First-principles data

Heusler Cu₂TiIn, (331) facet
functional: r2SCAN
WF: 4.59 eV

KYMgCdSe₂S₂ in R3m
functional: r2SCAN
bulk modulus: 47 GPa